Computed values

a-InGaZnO₄ model prepared by cooling at 270 K/ps, Zn atom (with a share of the trapped electrons; neighbours O at 1.90, 1.96 and 2.00 Å; nearest metal Ga at 2.53 Å; 1.83 Å from the defect) at an O vacancy with one H 2.1 Å away (charge -1; as H on metal; the missing O was bonded to 1 Ga and 3 Zn; the metals nearest to the vacant site are Ga at 1.7 Å, Zn at 1.8 Å, Zn at 2.0 Å, Zn at 2.6 Å and Zn at 2.7 Å); HSE06 ΔSCF on r²SCAN geometries (remark: not checked against measurements; a learned potential made the glass; it may ionize in a larger cell; metals trap two of the electrons, and in HSE06 such forms are almost never as stable as charge +1; includes a lasting rearrangement of the glass; without the cell's charged background, about 0.2 eV higher per unit of positive charge); Zn 2p XPS binding energy shift vs. the mean over Zn atoms in the defect-free film -1.31 eV
a-Al₂O₃/a-In₃GaZn₂O₈ stack, Zn atom (bonded to 4 O at 1.90 to 2.02 Å; 3.4 Å from the defect's centre; 1.9 Å into the amorphous In3GaZn2O8 from the interface) at an O vacancy with added 2 H (charge +4; 2.3 Å into the amorphous In3GaZn2O8 from the interface) in a stack; HSE06 ΔSCF (remark: atoms' shifts narrowly missed their lab check; one small model of the interface; includes a wider rearrangement of the stack; an unsure alignment; the passivant doesn't stay bonded at the defect; the defect has rebonded away from its first site); Zn 2p chemical shift from the average binding energy in the bulk-like region of the amorphous In₃GaZn₂O₈ in the absence of the defect 0.23 eV
amorphous Ga-Zn oxide (Ga:Zn = 1:2), Zn atom (with a share of the trapped electrons; neighbours O at 1.96, 2.04 and 2.10 Å; nearest metal Ga at 2.44 Å; 3.69 Å from the defect) at interstitial H (charge -1; as a hydroxyl; nearest metals Ga at 2.4 Å, Zn at 2.5 Å, Zn at 2.5 Å, Zn at 2.7 Å and Zn at 2.7 Å); r²SCAN ΔSCF (remark: not checked against measurements; a learned potential made the glass; metals trap two of the electrons, and in HSE06 such forms are almost never as stable as charge +1; includes a lasting rearrangement of the glass; without the cell's charged background, about 0.2 eV higher per unit of positive charge); Zn 2p XPS binding energy shift vs. the mean over Zn atoms in the defect-free film 0.25 eV
amorphous ternary oxide containing indium and zinc in a mole ratio of 1 to 5, Zn atom (with a share of the trapped electrons; neighbours O at 1.97, 1.99 and 2.07 Å; nearest metal Zn at 2.51 Å; 1.59 Å from the defect) at an O vacancy (charge 0; the missing O was bonded to 4 Zn; nearest metals Zn at 1.6 Å, Zn at 1.8 Å, Zn at 1.8 Å, Zn at 2.2 Å and Zn at 2.7 Å); HSE06 ΔSCF on r²SCAN geometries (remark: not checked against measurements; a learned potential made the glass; it may ionize in a larger cell); Zn 2p XPS binding energy shift vs. the mean over Zn atoms in the defect-free film 0.03 eV
amorphous In-Ga-Zn oxide (In:Ga:Zn = 3:1:1), Zn atom (neighbours O at 1.90, 1.91 and 1.94 Å; nearest metal In at 2.97 Å; 3.68 Å from the defect) at interstitial H (charge +1; as a hydroxyl; nearest metals Ga at 2.4 Å, In at 2.6 Å, In at 2.7 Å, Zn at 2.8 Å and In at 3.0 Å); r²SCAN ΔSCF (remark: not checked against measurements; a learned potential made the glass; without the cell's charged background, about 0.2 eV higher per unit of positive charge); Zn 2p XPS binding energy shift vs. the mean over Zn atoms in the defect-free film 0.49 eV
amorphous In-Ga-Zn-O (In:Ga:Zn = 5:1:3), Zn atom (neighbours O at 1.99, 2.03, 2.04 and 2.21 Å; H at 1.66 Å; nearest metal In at 2.99 Å; 1.66 Å from the defect) at an O vacancy holding one H (charge -1; as H on metal; the missing O was bonded to 3 In and 1 Zn; nearest metals In at 1.6 Å, In at 2.0 Å, Zn at 2.1 Å, In at 2.7 Å and In at 3.4 Å); r²SCAN ΔSCF (remark: not checked against measurements; a learned potential made the glass; it may ionize in a larger cell; metals trap two of the electrons, and in HSE06 such forms are almost never as stable as charge +1; without the cell's charged background, about 0.2 eV higher per unit of positive charge); Zn 2p XPS binding energy shift vs. the mean over Zn atoms in the defect-free film -0.27 eV
amorphous ternary oxide containing indium and zinc in a mole ratio of 1 to 2, Zn atom (with a share of the trapped electrons; neighbours O at 1.97, 2.03 and 2.06 Å; nearest metal In at 2.64 Å; 1.96 Å from the defect) at an O vacancy with one H 4.2 Å away (charge -1; as H on metal; the missing O was bonded to 2 In and 2 Zn; the metals nearest to the vacant site are In at 1.6 Å, Zn at 2.0 Å, Zn at 2.5 Å, In at 3.1 Å and Zn at 3.3 Å); LAK ΔSCF on r²SCAN geometries (remark: not checked against measurements; a learned potential made the glass; it may ionize in a larger cell; metals trap two of the electrons, and in HSE06 such forms are almost never as stable as charge +1; without the cell's charged background, about 0.2 eV higher per unit of positive charge); Zn 2p XPS binding energy shift vs. the mean over Zn atoms in the defect-free film -0.07 eV
amorphous In-Ga-Zn oxide (In:Ga:Zn = 4:1:1), Zn atom (neighbours O at 1.93, 1.95 and 2.07 Å; H at 1.68 Å; nearest metal Ga at 3.03 Å; 1.68 Å from the defect) at an O vacancy holding one H (charge -1; as H on metal; the missing O was bonded to 2 In, 1 Ga and 1 Zn; nearest metals In at 1.7 Å, Ga at 1.8 Å, Zn at 2.3 Å, In at 2.5 Å and Zn at 3.8 Å); LAK ΔSCF on r²SCAN geometries (remark: not checked against measurements; a learned potential made the glass; metals trap two of the electrons, and in HSE06 such forms are almost never as stable as charge +1; without the cell's charged background, about 0.2 eV higher per unit of positive charge); Zn 2p XPS binding energy shift vs. the mean over Zn atoms in the defect-free film -0.40 eV
amorphous ternary oxide containing gallium and zinc in a mole ratio of 1 to 5, Zn atom (with a share of the trapped electrons; neighbours O at 1.90 and 1.94 Å; nearest metal Ga at 2.42 Å; 1.59 Å from the defect) at an O vacancy (charge 0; the missing O was bonded to 1 Ga and 3 Zn; nearest metals Zn at 1.6 Å, Ga at 1.6 Å, Zn at 2.4 Å, Zn at 2.4 Å and Ga at 3.2 Å); HSE06 ΔSCF on r²SCAN geometries (remark: not checked against measurements; a learned potential made the glass); Zn 2p XPS binding energy shift vs. the mean over Zn atoms in the defect-free film 0.36 eV
amorphous In-Zn oxide (In:Zn = 1:1), Zn atom (with a share of the trapped electrons; neighbours O at 1.89, 2.02 and 2.09 Å; nearest metal In at 2.63 Å; 2.06 Å from the defect) at an O vacancy with one H 2.0 Å away (charge -1; as H on metal; the missing O was bonded to 1 In and 3 Zn; the metals nearest to the vacant site are In at 1.6 Å, Zn at 1.9 Å, Zn at 2.1 Å, Zn at 2.6 Å and Zn at 3.3 Å); LAK ΔSCF on r²SCAN geometries (remark: not checked against measurements; a learned potential made the glass; it may ionize in a larger cell; metals trap two of the electrons, and in HSE06 such forms are almost never as stable as charge +1; without the cell's charged background, about 0.2 eV higher per unit of positive charge); Zn 2p XPS binding energy shift vs. the mean over Zn atoms in the defect-free film -0.39 eV
amorphous Ga-Zn oxide (Ga:Zn = 1:1), Zn atom (neighbours O at 1.92, 1.95, 2.02 and 2.11 Å; nearest metal Ga at 2.83 Å; 3.29 Å from the defect) at an O vacancy (charge +2; the missing O was bonded to 3 Ga; nearest metals Ga at 1.8 Å, Ga at 1.8 Å, Ga at 2.3 Å, Zn at 3.3 Å and Zn at 3.4 Å); HSE06 ΔSCF on r²SCAN geometries (remark: not checked against measurements; a learned potential made the glass; includes a lasting rearrangement of the glass; without the cell's charged background, about 0.2 eV higher per unit of positive charge); Zn 2p XPS binding energy shift vs. the mean over Zn atoms in the defect-free film 0.51 eV
amorphous In-Ga-Zn oxide (In:Ga:Zn = 2:1:3), Zn atom (neighbours O at 1.99, 2.01 and 2.07 Å; H at 1.66 Å; nearest metal Zn at 2.88 Å; 1.66 Å from the defect) at interstitial H (charge -1; as H on metal; nearest metals Zn at 1.7 Å, Zn at 1.7 Å, Zn at 2.6 Å, Zn at 2.7 Å and Zn at 3.0 Å); LAK ΔSCF on r²SCAN geometries (remark: not checked against measurements; a learned potential made the glass; usually not the lowest form at this charge; includes a lasting rearrangement of the glass; without the cell's charged background, about 0.2 eV higher per unit of positive charge); Zn 2p XPS binding energy shift vs. the mean over Zn atoms in the defect-free film 0.13 eV
amorphous ternary oxide containing indium and zinc in a mole ratio of 2 to 1, Zn atom (neighbours O at 1.93, 1.99 and 2.04 Å; H at 1.62 Å; nearest metal Zn at 2.81 Å; 1.62 Å from the defect) at an O vacancy holding one H (charge +1; as H on metal; the missing O was bonded to 2 In and 2 Zn; nearest metals Zn at 1.8 Å, Zn at 2.0 Å, In at 2.1 Å, In at 3.0 Å and In at 3.7 Å); HSE06 ΔSCF on r²SCAN geometries (remark: not checked against measurements; a learned potential made the glass; includes a lasting rearrangement of the glass; without the cell's charged background, about 0.2 eV higher per unit of positive charge); Zn 2p XPS binding energy shift vs. the mean over Zn atoms in the defect-free film 0.49 eV
amorphous In-Ga-Zn oxide (In:Ga:Zn = 2:2:1), metal atom (of those within 4 Å) whose 1s level changes most at interstitial H (charge +1); LAK ΔSCF on r²SCAN geometries (remark: not checked against measurements; a learned potential made the glass; without the cell's charged background, about 0.2 eV higher per unit of positive charge; some sites include a lasting rearrangement of the glass); average Zn 2p binding energy shift for 11 sites occupied by Zn, with respect to the Zn average in the defect-free film 0.14 eV; ΔEB(Zn 2p) relative to the Zn average in the defect-free film (minimum of 11 Zn sites) -0.33 eV
amorphous In-Ga-Zn oxide (In:Ga:Zn = 1:1:4), Zn atom (with a share of the trapped electrons; neighbours O at 2.02, 2.04 and 2.08 Å; nearest metal Ga at 2.56 Å; 1.73 Å from the defect) at an O vacancy (charge 0; the missing O was bonded to 1 Ga and 2 Zn; nearest metals Ga at 1.5 Å, Zn at 1.7 Å, Zn at 2.2 Å, Zn at 3.1 Å and Zn at 3.2 Å); HSE06 ΔSCF on r²SCAN geometries (remark: not checked against measurements; a learned potential made the glass); Zn 2p XPS binding energy shift vs. the mean over Zn atoms in the defect-free film 0.13 eV
a-HfO₂/a-InGaZn₄O₇ stack, Zn atom (bonded to 3 O at 1.95 to 2.00 Å; 2.2 Å from the defect's centre; 1.5 Å into the amorphous InGaZn4O7 from the interface) at an O vacancy with added 2 H (charge +4; 0.5 Å into the amorphous InGaZn4O7 from the interface) in a stack; HSE06 ΔSCF (remark: atoms' shifts narrowly missed their lab check; one small model of the interface; includes a wider rearrangement of the stack; an unsure alignment; atoms move off their sites; the passivant doesn't stay bonded at the defect; the defect has rebonded away from its first site); Zn 2p binding energy shift with respect to the same atom without the defect 0.84 eV
amorphous SiO2 on amorphous InGaZnO4, Zn atom (bonded to 3 O at 2.00 to 2.07 Å and 1 S at 2.56 Å; bonded to the added S; 2.7 Å into the amorphous InGaZnO4 from the interface) at an O vacancy with added S (charge 0; 1.5 Å into the amorphous InGaZnO4 from the interface) in a stack; HSE06 ΔSCF (remark: atoms' shifts narrowly missed their lab check; one small model of the interface); Zn 2p chemical shift from the average binding energy in the bulk-like region of the amorphous InGaZnO₄ in the absence of the defect 0.40 eV
bixbyite indium oxide (space group Ia3̄, cubic), Zn substituting for In adjacent to Mg substituting for In, charge 0, on the In site with 6 O at 2.13 to 2.23 Å, atom: Zn with 5 O at 1.99 to 2.20 Å, part of the defect; r²SCAN ΔSCF (remark: such values missed their lab check, which had only other elements); Zn 2p XPS chemical shift vs. Zn on the In site (q = -1) 0.40 eV; initial-state component of the Zn 2p XPS chemical shift, referenced to zinc substituting for indium in the -1 charge state 0.53 eV; core-hole screening contribution to the Zn 2p binding-energy shift with respect to substitutional Zn_In with charge -1 -0.13 eV
amorphous ternary oxide containing gallium and zinc in a mole ratio of 2 to 1, Zn atom (with a share of the trapped electrons; neighbours O at 1.93, 1.97 and 2.16 Å; nearest metal Ga at 2.37 Å; 4.59 Å from the defect) at an O vacancy holding one H (charge -1; as H on metal; the missing O was bonded to 2 Ga and 1 Zn; nearest metals Zn at 1.8 Å, Ga at 1.8 Å, Ga at 2.4 Å, Ga at 3.0 Å and Ga at 3.2 Å); r²SCAN ΔSCF (remark: not checked against measurements; a learned potential made the glass; it may ionize in a larger cell; metals trap two of the electrons; without the cell's charged background, about 0.2 eV higher per unit of positive charge); Zn 2p XPS binding energy shift vs. the mean over Zn atoms in the defect-free film -0.56 eV
amorphous In-Ga-Zn-O (In:Ga:Zn = 1:4:1), Zn atom (neighbours O at 1.96, 1.99, 2.04 and 2.04 Å; nearest metal Ga at 2.66 Å; 2.51 Å from the defect) at interstitial H (charge +1; as a hydroxyl; nearest metals Ga at 2.3 Å, Ga at 2.4 Å, Zn at 2.5 Å, Zn at 2.6 Å and Ga at 3.1 Å); r²SCAN ΔSCF (remark: not checked against measurements; a learned potential made the glass; without the cell's charged background, about 0.2 eV higher per unit of positive charge); Zn 2p XPS binding energy shift vs. the mean over Zn atoms in the defect-free film 0.03 eV
amorphous In-Ga-Zn oxide (In:Ga:Zn = 1:3:2), metal with a share of the trapped electrons at an O vacancy holding one H (charge -1; with two electrons trapped on metals); HSE06 ΔSCF on r²SCAN geometries (remark: not checked against measurements; a learned potential made the glass; without the cell's charged background, about 0.2 eV higher per unit of positive charge; some sites may ionize in a larger cell; some sites include a lasting rearrangement of the glass; most sites are probably less stable than at charge +1); ΔEB(Zn 2p) relative to the Zn average in the defect-free film (minimum of 11 Zn sites) -0.98 eV; Zn 2p BE shift vs. the defect-free film's Zn mean (highest of 11 sites occupied by Zn) 0.35 eV; Zn 2p XPS binding-energy shift from the element's average in the defect-free film (mean over the 3 sites 2-fold coordinated by O) 0.33 eV; Zn 2p XPS binding-energy shift from the element's average in the defect-free film (mean over the 8 sites 3-fold coordinated by O) -0.42 eV
amorphous Ga-Zn oxide (Ga:Zn = 5:1), Zn atom (neighbours O at 1.95, 2.13, 2.26, 2.28, 2.32 and 2.39 Å; nearest metal Ga at 3.11 Å), defect-free, quenched sample 5; HSE06 ΔSCF on r²SCAN geometries (remark: not checked against measurements; a learned potential made the glass); Zn 2p XPS binding energy shift vs. the mean over Zn atoms in the defect-free film 0.10 eV
amorphous In-Ga-Zn-O (In:Ga:Zn = 2:1:2), Zn atom (neighbours O at 1.98, 2.00 and 2.02 Å; H at 1.65 Å; nearest metal Ga at 2.94 Å; 1.65 Å from the defect) at an O vacancy holding one H (charge +1; as H on metal; the missing O was bonded to 1 Ga and 3 Zn; nearest metals Zn at 2.0 Å, Zn at 2.2 Å, Ga at 2.3 Å, Zn at 2.7 Å and Zn at 3.3 Å); r²SCAN ΔSCF (remark: not checked against measurements; a learned potential made the glass; without the cell's charged background, about 0.2 eV higher per unit of positive charge); Zn 2p XPS binding energy shift vs. the mean over Zn atoms in the defect-free film 0.13 eV
amorphous ternary oxide containing indium and zinc in a mole ratio of 1 to 3, Zn atom (with a share of the trapped electrons; neighbours O at 1.98, 2.03 and 2.08 Å; nearest metal Zn at 2.49 Å; 2.49 Å from the defect) at interstitial H (charge -1; as a hydroxyl; nearest metals Zn at 2.2 Å, Zn at 2.4 Å, Zn at 2.5 Å, Zn at 2.5 Å and Zn at 2.6 Å); HSE06 ΔSCF on r²SCAN geometries (remark: not checked against measurements; a learned potential made the glass; it may ionize in a larger cell; metals trap two of the electrons, and in HSE06 such forms are almost never as stable as charge +1; without the cell's charged background, about 0.2 eV higher per unit of positive charge); Zn 2p XPS binding energy shift vs. the mean over Zn atoms in the defect-free film 0.18 eV